{"compound": "Cs₂ZrO₃", "space_group": "Cmcm, No. 63", "system": "(311) face", "method": "r²SCAN", "E_surf [J/m^2]": 0.44}